First-principles data

At the r2SCAN level, MnGdGe (Pnma, orthorhombic) shows an average Bader volume of Gd of 18.9 Å^3, an average Bader volume of Mn of 16.5 Å^3 and an average Bader volume of Ge of 26.0 Å^3.